DFT results

rhombohedral LaPd4Cu2Al [R-3m] was studied in DFT (r2SCAN), where its ε_2^inter(0.5 eV) equals 73, its ε_2^inter(0.75 eV) equals 54, its ε_2^inter(1 eV) equals 42, its ε_2^inter(1.25 eV) equals 30, its ε_2^inter(1.5 eV) equals 23 and its ε_2^inter(2 eV) equals 13. monoclinic AcBrCl2 [Pm] was studied in r2SCAN+rVV10, where its n(Ac 6d) per atom summed over filled states equals 1.6, its n(Ac 5f) per atom summed over filled states equals 0.4, its centre of gravity of the occupied Ac 5f states with respect to the top of the valence band equals -1.46 eV, its n(Br 4p) per atom summed over filled states equals 5.3, its centre of gravity of the occupied Br 4p states with respect to the top of the valence band equals -0.96 eV and its n(Cl 3p) per atom summed over filled states equals 5.4. Within DFT (r2SCAN), cubic TiPdPtZn [F-43m] is found to have a real part ε_1 of the complex permittivity for 633 nm light of -1.4 and an imaginary part of the relative permittivity at 633 nm of 13. tetragonal La2Ir4ZnAs3 [P-4m2] was studied in DFT (r2SCAN), where its 5d-projected local density of states at the Fermi level per eV per lanthanum atom equals 0.56, its 4f-projected local density of states at the Fermi level per eV per lanthanum atom equals 0.093, its 5d-projected local density of states at the Fermi level per eV per iridium atom equals 0.35, its 3d-projected local density of states at the Fermi level per eV per zinc atom equals 0.016, its 4s-projected local density of states at the Fermi level per eV per arsenic atom equals 0.031 and its 4p-projected local density of states at the Fermi level per eV per arsenic atom equals 0.21. hexagonal TiTaGeC [P63mc] was studied in DFT (r2SCAN), where its electric field gradient V_zz at C equals 0.16 ×10²¹ V/m² and its EFG asymmetry parameter η at the C site equals 0.00. CuZnF5 [C2/c] was studied in DFT (r2SCAN), where its electron DOS effective mass equals 4.6 m_e, its effective DOS N_c (T = 300 K) equals 2.5e+20 cm⁻³, its energy separation to the next conduction band of the same spin equals 0.03 eV, its effective mass of a hole (m*_h) equals 2.2 m_e, its m_dh* equals 4.7 m_e and its 300 K effective density of valence-band states N_V equals 2.6e+20 cm⁻³. orthorhombic La2Cu5Au5 [Pmmm] was studied in DFT (r2SCAN), where its ε_2^inter(0.5 eV) equals 76, its ε_2^inter(0.75 eV) equals 52, its ε_2^inter(1 eV) equals 30, its ε_2^inter(1.25 eV) equals 16, its ε_2^inter(1.5 eV) equals 11 and its ε_2^inter(2 eV) equals 8.9. L10 CrPt [P4/mmm] was studied in DFT (r2SCAN), where its average interband ε₂ between 800 and 2500 nm equals 35. monoclinic CsRbSiTeS2 [C2/m] was studied in r2SCAN+rVV10, where its electric field gradient V_zz at Cs equals 2.56 ×10²¹ V/m², its EFG asymmetry parameter η at the Cs site equals 0.17, its magnitude of e²qQ/h at the Cs site equals 0.212 MHz, its Cs NQR frequency ν_NQR (highest line) equals 0.045 MHz, its electric field gradient V_zz at Rb equals 3.90 ×10²¹ V/m² and its EFG asymmetry parameter η at the Rb site equals 0.67. Within r2SCAN+U, monoclinic Ba2Ni(BO3)2 [C2/m] is found to have a shortest B–O bond length of 1.38 Å, a shortest Ni–O bond length of 2.10 Å and a shortest Ba–O bond length of 2.72 Å. Within DFT (r2SCAN), tetragonal PdAg [I41/amd] is found to have an ε_2^inter(3 eV) of 9.9 and an ε_2^inter(5 eV) of 4.6. Within DFT (r2SCAN), orthorhombic BiMnS2Cl [Pnma] is found to have a magnetization M of 0.00 μB per atom. hexagonal V4SnC2S [P-6m2] was studied in DFT (r2SCAN), where its plasma frequency ω_p equals 3.14 eV, its rms Fermi velocity ⟨v_F²⟩^(1/2) equals 3.17 ×10⁵ m/s, its interconnect figure of merit ρλ equals 17.6 ×10⁻¹⁶ Ω m², its ħω_p,min equals 1.35 eV, its ħω_p (max) equals 3.73 eV and its ρλ along the most favorable axis equals 12.5 ×10⁻¹⁶ Ω m². Within DFT (r2SCAN), Co2PdTe4 [Fd-3m] is found to have a free-carrier plasma energy without interband screening of 2.67 eV, a lowest plasmon energy ħω_pl of 4.55 eV, a width of the transparency window above the plasmon of 0.00 eV, a fraction of incident sunlight absorbed by an opaque specimen of 49 %, a daylight transmittance of a 10 nm film of 26 % and an average interband ε₂ between 800 and 2500 nm of 25. Within r2SCAN+U, Li2CuBr4 [C2/m] is found to have a shortest Cu–Br bond length of 2.45 Å and a shortest Li–Br bond length of 2.65 Å. Within DFT (r2SCAN), cubic ScZrIrAg [F-43m] is found to have a mean Bader atomic volume of scandium of 10.5 Å^3, a mean Bader atomic volume of zirconium of 14.1 Å^3, a mean Bader atomic volume of iridium of 28.2 Å^3 and a mean Bader atomic volume of silver of 20.9 Å^3. Within r2SCAN+rVV10, Cs2H2F [C2/m] is found to have a H–H nearest-neighbor distance of 0.77 Å and a shortest Cs–F bond length of 2.91 Å. Within r2SCAN+U, monoclinic MgMn2Si4O12 [C2] is found to have an average net Bader charge per Mg atom of 1.78 e, an average net Bader charge per Mn atom of 1.92 e, an average net Bader charge per Si atom of 3.33 e and an average net Bader charge per O atom of -1.58 e. Within DFT (r2SCAN), YAg2Au8 [C2/m] is found to have a small-sphere absorption in water over the 400–700 nm range of 24 μm²/μm³ and a small-sphere absorption in water over the 700–1350 nm range of 3.3 μm²/μm³. Within DFT (r2SCAN), tetragonal V4FeRu5 [P4/mmm] is found to have a resistivity × MFP, worst axis of 15.2 ×10⁻¹⁶ Ω m² and a spin polarisation of the current of -26 %. C6H4KNO3 [P21/c] was studied in r2SCAN+rVV10, where its shortest C–H bond length equals 1.08 Å, its shortest O–N bond length equals 1.24 Å, its shortest C–O bond length equals 1.27 Å, its shortest C–N bond length equals 1.40 Å and its shortest K–O bond length equals 2.67 Å. TiNbNiAu [P4mm] was studied in DFT (r2SCAN), where its DOS at the Fermi level equals 0.50 per eV per atom. BiInS2 [P3m1] was studied in r2SCAN+rVV10, where its density of states at the Fermi level with spin-orbit coupling equals 0.17 per eV per atom. Sc2InO [Cmcm] was studied in DFT (r2SCAN), where its bulk modulus B_0 equals 99 GPa.